Simulation summary

H-terminated Ge(001)-(2×1), reaction SiH2Cl2(g) + H* → SiH2Cl* + HCl(g) (exchange with a surface group; the molecule's Si atom gives one of its own H atoms to the leaving group, and takes the surface's) at a surface Sn atom next to Ge, surface cell area 2.56 nm²
functional: HSE06-D3(BJ)//r²SCAN+rVV10
remark: not checked against measurements
adsorption energy before reaction (negative if bound): -0.40 eV
reaction energy (from the separated reactants to the separated products): 0.31 eV
reaction energy (from the separated reactants to the adsorbed products, before desorption): 0.01 eV
desorption energy of the gaseous product: 0.30 eV